Computed values

copper dialuminide in #140, random distribution of Co on the Cu sublattice, c = 2.9/100 per lattice site, or 9% relative to Cu sites only | GGA-PBEsol | d$_{min}$(Co–Co): 2.49 angstrom | shortest Co–Cu distance: 2.41 angstrom | shortest Co–Al distance: 2.44 angstrom | d$_{min}$(Cu–Cu): 2.36 angstrom | shortest Cu–Al distance: 2.50 angstrom | d$_{min}$(Al–Al): 2.68 angstrom
aluminium in #225, random distribution of Co on the Al sublattice, 2.9 per 100 host sites, ferromagnetic initial configuration | GGA-PBEsol | d$_{min}$(Co–Co): 3.06 angstrom | shortest Co–Al distance: 2.57 angstrom | d$_{min}$(Al–Al): 2.59 angstrom